Ta substituting for Ir at the Σ3 (112)[1-10] symmetric tilt grain boundary in CsCl-type IrAl, most stable site, one solute atom per 0.88 nm² | r2SCAN meta-GGA | shortest Ta-Al distance from the solute: 2.61 Å | shortest Ta-Ir distance from the solute: 2.88 Å | Hirshfeld magnetic moment of the Ta solute: 0.00 μB | Voronoi volume of the Ta solute: 14.8 Å³